First-principles data

Q: What does DFT (r2SCAN) give for Cd on the Zn site in monoclinic AlZnCa [C2/m] (1-in-12 replacement)?
A: The density of states within about 0.4 eV of the Fermi level is 0.432 states/eV per atom.

Q: What does DFT (r2SCAN) give for Sr2AuCu3As4 [P-4m2]?
A: The density of states within about 0.4 eV of the Fermi level is 0.335 states/eV per atom.